DFT results

[rev-vdW-DF2] Sc2Ge2Te5 [P-3m1], -2.4% biaxial strain in the (0001) plane: strain normal to the (0001) plane = 1.688 %